DFT results

[r²SCAN+rVV10] β-Si3N4(0001) with 6.0 NH2/nm² and 6.0 NH/nm², band of the Si-N stretch of NH2 bonded to Si (the higher in wavenumber of 2 such; 2 modes per cell) at the reacting site after the step N-H* + Hf(NEtMe)4 → N-Hf(NEtMe)3* + HNEtMe, 1.5 nm² surface cell (remark: the product may have lower forms): mean bond distance of the stretching bonds = 1.716 Å, axial component of the bond's Cartesian interatomic force constant = 21.3 eV/Å², relative contribution of the named vibration to the band = 72 %